First-principles data

When an O atom (in Cl3HOTa; bonded to H and Ta) of the adsorbed product of the step O-TaCl4* + H2O → O-TaCl3(OH)* + HCl (earlier: TaCl5 binds at O-H and loses Cl as HCl) on a-InGaZnO4 (6.9 OH/nm²) (adsorbate coverage of 0.86 per nm²) is calculated with HSE06 ΔSCF on r2SCAN+rVV10 geometries (remark: not checked against measurements; one small patch, and a learned potential made the glass; the surface is metastable, as it has a lower form; the product may have lower forms), the core-level O 1s binding-energy shift (relative to O bonded to 2 H in gaseous H2O) is -2.87 eV.
When an O atom (bonded to 2 Si at 1.62 to 1.63 Å with an angle of 148°; 2.0 Å from the defect's centre; 0.7 Å into the Si from the interface) at a Si dangling bond (backed by two Si and one O) with added F (charge 0; 0.7 Å into the Si from the interface) in a stack of SiO2 layer on the (001) surface of silicon is calculated with r2SCAN ΔSCF on HSE06 geometries (remark: atoms' shifts narrowly missed their lab check; one small model of the interface; includes this model's interface dipole), the core-level O 1s binding-energy shift (relative to the mean line inside the amorphous SiO2 without the defect) is -1.30 eV.
When an O atom (in C3H7O; bonded to C, and to Si of the surface; accepting an H bond from O) of reacted iPrOH (split into C3H7O (on Si) and H (on O)) on dried amorphous SiO2, with strained, exposed Si and 1.4 free OH per nm² (coverage 0.69 per nm²) is calculated with r2SCAN ΔSCF on r2SCAN+rVV10 geometries (remark: not checked against measurements; one small patch, and a learned potential made the glass; the surface is metastable, as it has a lower form; other products may be lower), the core-level O 1s binding-energy shift (relative to O bonded to H and C in gaseous iPrOH) is -0.29 eV, the initial-state part of the O 1s shift (relative to O bonded to H and C in gaseous iPrOH) is 1.23 eV and the final-state (screening) part of the O 1s shift (relative to O bonded to H and C in gaseous iPrOH) is -1.52 eV.
When an O atom (bonded to C, and to Al of the surface) of intact adsorbed EtCOOH on a-Al2O3 (7.2 OH/nm²) (adsorbate coverage of 0.90 per nm²) is calculated with PBEsol ΔSCF on r2SCAN+rVV10 geometries (remark: not checked against measurements; one small patch, and a learned potential made the glass; the surface is metastable, as it has a lower form), the core-level O 1s binding-energy shift (relative to O bonded to C in gaseous EtCOOH) is -0.02 eV.
We ran r2SCAN ΔSCF on a hydroxyl's O at interstitial H (charge +1) in amorphous multicomponent oxide with In, Ga and Zn cations in a mole ratio of 2:3:1 (remark: a learned potential made the glass; without the cell's charged background, about 0.2 eV higher per unit of positive charge; some sites include a lasting rearrangement of the glass) and found that its core-level O 1s binding-energy shift (relative to its element's mean in the defect-free film, mean over 8 sites) is 1.59 eV, its core-level O 1s binding-energy shift (relative to its element's mean in the defect-free film, lowest of 8 sites) is 1.06 eV and its core-level O 1s binding-energy shift (relative to its element's mean in the defect-free film, highest of 8 sites) is 2.09 eV.
When an O atom (bonded to C, and to Hf of the surface; O-C 1.27 Å, O-surface Hf 2.19 Å) of intact adsorbed Mo(CO)6 on bare m-HfO2(-111) surface (adsorbate coverage of 0.76 per nm²) is calculated with r2SCAN ΔSCF on r2SCAN+rVV10 geometries (remark: not checked against measurements), the core-level O 1s binding-energy shift (relative to O bonded to C in gaseous hexacarbonylmolybdenum) is -3.37 eV, the initial-state part of the O 1s shift (relative to O bonded to C in gaseous hexacarbonylmolybdenum) is -2.28 eV and the final-state (screening) part of the O 1s shift (relative to O bonded to C in gaseous hexacarbonylmolybdenum) is -1.09 eV.
We ran r2SCAN ΔSCF on the point defect Sb(Ga) in beta-Ga2O3 (space group C2/m, monoclinic) (charge 0, on the Ga site with 6 O at 1.94 to 2.07 Å, atom: O with 3 Ga at 1.85 to 1.96 Å, 3.3 Å from the defect) (remark: such values missed their lab check) and found that its core-level O 1s binding-energy shift (relative to the same site in the perfect crystal) is 0.17 eV, its core-level O 1s binding-energy shift (relative to the mean over O's sites in the perfect crystal) is 0.30 eV, its initial-state part of the O 1s shift (relative to the same site in the perfect crystal) is 0.25 eV and its final-state (screening) part of the O 1s shift (relative to the same site in the perfect crystal) is -0.08 eV.
We ran PBEsol ΔSCF on HSE06 geometries on an O atom (bonded to 4 Ga at 1.82 to 2.18 Å; 2.3 Å into the β-Ga2O3 from the interface) in a stack of amorphous SiO2 on (010) β-Ga2O3 (remark: atoms' shifts narrowly missed their lab check; one small model of the interface) and found that its core-level O 1s binding-energy shift (relative to the mean line inside the β-Ga2O3) is 0.11 eV, its initial-state part of the O 1s shift (relative to the mean line inside the β-Ga2O3) is 0.15 eV and its final-state (screening) part of the O 1s shift (relative to the mean line inside the β-Ga2O3) is -0.04 eV.